Calculated properties

intermetallic Pd<sub>4</sub>Cu (I4/mmm, tetragonal), (110) face, 5.8 Å thick by BEEF-vdW => workfunction 5.25 eV
L12 YbIn<sub>3</sub>, (111) face, 7.9 Å thick by HSE06 => density of states within about 0.2 eV of the Fermi energy 0.499 states/eV per atom
A15 Mo3Pt (Pm-3n) by PBEsol => density of states within about 0.4 eV of the Fermi energy 0.953 states/eV per atom, polycrystalline shear modulus in the Voigt-Reuss-Hill approximation 96.29 GPa, Hill Young's modulus E<sub>H</sub> 260.2 GPa, C<sub>11</sub> 532.5 GPa, C<sub>12</sub> 171.4 GPa, C<sub>44</sub> 61.45 GPa
InAl<sub>4</sub>As<sub>3</sub>Sb<sub>2</sub> (C2, monoclinic) by r2SCAN => cell volume per atom 26.3 A^3/atom
intermetallic TaAg<sub>2</sub>Pt<sub>2</sub> (Cm, monoclinic) by r2SCAN+SOC => theoretical bandgap 0.00 eV
intermetallic CaAgCu<sub>4</sub> (F-43m, cubic), Hf<sub>Ca</sub>, 1/4 substitution by r2SCAN => substitution energy -0.07 eV
intermetallic RuCo<sub>4</sub>InGa<sub>2</sub> (I4/mmm, tetragonal) by r2SCAN => net magnetic moment μ 0.42 μB per atom
zirconium tin sulfide ZrSnS<sub>4</sub> (P2<sub>1</sub>, monoclinic), substitutional vanadium on the Zr site, 1/4 substitution by B3LYP => theoretical largest energy gap near the Fermi level 1.601 eV, theoretical energy gap between occupied and unoccupied states 1.601 eV, total spin moment m<sub>s</sub> of the cell 1 Bohr magnetons, highest spin magnetic moment among all atomic sites 1.113 Bohr magnetons
intermetallic CaCuSn (P4/nmm, tetragonal), (100) face, 8.9 Å thick by r2SCAN+D3(BJ)-ATM => E<sub>surf</sub> 1.02 J/m²
Ca3PdCu (P21/m), (010) surface, 8.3 Å film by PBEsol => density of states within about 0.2 eV of the Fermi energy 0.583 states/eV per atom
scandium nickel germanide ScNi<sub>6</sub>Ge<sub>4</sub> (P-6m2, hexagonal), Bi<sub>Ge</sub> (9-fold site), 1/12 substitution by PET-MAD-S 1.6 (machine-learned potential) => substitution energy 2.29 eV
GaVMgO₄ (Imma, no. 74), Mn_V, 1 of 4 replaced by PBEsol => substitution energy 1.72 eV
Ba<sub>2</sub>Mg<sub>2</sub>Sb<sub>2</sub>O (P6<sub>3</sub>/mmc, hexagonal), V<sub>Mg</sub><sup>0</sup>, 42-atom supercell, referenced to the pure elements by SevenNet-l3i5 (machine-learned potential) => ΔE<sub>f</sub> 1.13 eV
intermetallic LaNiAu<sub>2</sub> (Cmcm, orthorhombic) by r2SCAN+rVV10 => density of states within about 0.2 eV of the Fermi energy 0.497 states/eV per atom
CdI2-type hafnium ditelluride, Cd<sub>Hf</sub>, 1/9 substitution by optPBE-vdW => density of states within about 0.4 eV of the Fermi energy 0.316 states/eV per atom
zirconium diselenide (P6<sub>3</sub>/mmc, hexagonal), Sb<sub>Se</sub> (site 2 of 2), 1/24 substitution by rVV10 => substitution energy 1.89 eV
K2NaInAs2 (C2/c), neutral In-on-K antisite, 24-atom cell, from the pure elements by LDA (remark: doubtful: it includes the strain energy of another functional's geometry) => ΔE<sub>f</sub> 1.48 eV
titanium tungsten aluminum carbide Ti<sub>4</sub>WAl<sub>2</sub>C<sub>3</sub> (R3m, rhombohedral), Al<sub>W</sub><sup>0</sup>, 40-atom supercell, referenced to the pure elements by AM05 (remark: doubtful: it includes the strain energy of another functional's geometry) => ΔE<sub>f</sub> 1.21 eV
In<sub>3</sub>P<sub>2</sub>Sb (Cmc2<sub>1</sub>, orthorhombic), (110) face, 4.2 Å thick by r2SCAN => electron affinity 3.42 eV
Ag2Al (Cm) by r2SCAN => lattice parameter a 10.40 Å, unit-cell parameter b 2.913 Å, unit cell dimension c 6.742 Å
Mn₂K₂RbF₇ (I4/mmm, no. 139), Al_Mn, 1 of 4 replaced by PBEsol (remark: not the ground state; doubtful: the moment doesn't fit the electron count, so bands are partly filled on this k-mesh) => total spin moment m<sub>s</sub> of the cell 14.44 Bohr magnetons, highest spin magnetic moment among all atomic sites 4.209 Bohr magnetons
In6ReSe7 (P1), far pair by PBEsol (remark: doubtful: it includes the strain energy of another functional's geometry) => defect pairing energy (negative when pairing is favourable) -0.172 eV
intermetallic CrIr<sub>3</sub> (Pm-3m, cubic), Nb<sub>Ir</sub>, Nb doping level: 8.33% by PBEsol => lattice parameter a 3.797 Å, average distance from the dopant site to its 12 nearest neighbors 2.712 Å, change in cell volume per atom 1.608 %
barium hafnium oxide Ba<sub>4</sub>Hf<sub>3</sub>O<sub>10</sub> (I4/mmm, tetragonal), Pb<sub>Ba</sub> (9-fold site), 1/8 substitution by r2SCANh => theoretical largest energy gap near the Fermi level 4.491 eV, theoretical energy gap between occupied and unoccupied states 4.491 eV
Ag2Au2Sn (Cm) by r2SCAN => polycrystalline shear wave velocity 0.918 km/s, Debye temperature Θ<sub>D</sub> from the average sound velocity 117.5 K
W3MoSe3Te5 (Cm), P substituting for Se (site 3 of 3), 1 in 6 by r2SCAN+rVV10 => lattice parameter a 28.14 Å, unit-cell parameter b 3.455 Å, unit cell dimension c 5.975 Å, average distance from the dopant site to its 3 nearest neighbors 2.388 Å, change in cell volume per atom -0.915 %
intermetallic CaPt<sub>2</sub>Ga<sub>2</sub> (I4/mmm, tetragonal), (100) face, 6.1 Å thick by MS-B86bl (remark: doubtful: it includes the strain energy of another functional's geometry) => E<sub>surf</sub> 1.03 J/m²
indium aluminum nitride InAl<sub>3</sub>N<sub>4</sub> (Amm2, orthorhombic), V<sub>Al</sub><sup>0</sup> (site 1 of 2), 32-atom supercell, referenced to the pure elements by r2SCAN => ΔE<sub>f</sub> 9.12 eV
RuAsTe (P2<sub>1</sub>/c, monoclinic), (001) face, 8.8 Å thick by LDA => workfunction 4.82 eV
intermetallic Mg<sub>3</sub>Y<sub>4</sub>Ru<sub>2</sub> (P2/m, monoclinic), (110) face, 13.6 Å thick by SG4 => density of states within about 0.2 eV of the Fermi energy 0.810 states/eV per atom
neodymium dioxide (C2/m, monoclinic) by PBEsol => net magnetic moment μ 1.00 μB per atom
Ruddlesden-Popper Sr<sub>3</sub>Mn<sub>2</sub>O<sub>7</sub>, V<sub>Sr</sub><sup>0</sup> (12-fold site), periodic cell with 48 atoms by BEEF-vdW (remark: not the ground state) => theoretical energy gap between occupied and unoccupied states 0.000 eV